DFT results

DD-PBE0 on HSE06 geometries gives Ta on Hf's site in monoclinic HfO2 (P21/c) (charge 0, spin 1/2, about C1 symmetry, nucleus: Hf with 7 O at 2.04 to 2.24 Å, 3.42 Å from the atom with the most spin) (remark: hardly checked against measurements for such a metal; the isotropic part lacks core polarization) an isotropic ¹⁷⁷Hf hyperfine coupling a of 23.6 MHz and an axial ¹⁷⁷Hf hyperfine coupling b (A∥ = a + 2b) of -0.45 MHz. r2SCAN on HSE06 geometries gives a substitutional fluorine impurity at the oxygen site in ordered Hf0.5Zr0.5O2 (Pc) (polar orthorhombic phase, Hf and Zr in alternate (001) planes, charge 0, spin 1/2, on the O site with 1 Hf and 2 Zr at a mean 2.11 Å, about C1 symmetry, nucleus: Hf with 7 O at 2.06 to 2.23 Å, 3.38 Å from the atom with the most spin) (remark: hardly checked against measurements for such a metal; the isotropic part lacks core polarization) an isotropic ¹⁷⁷Hf hyperfine coupling a of 23.9 MHz and an axial ¹⁷⁷Hf hyperfine coupling b (A∥ = a + 2b) of -0.82 MHz.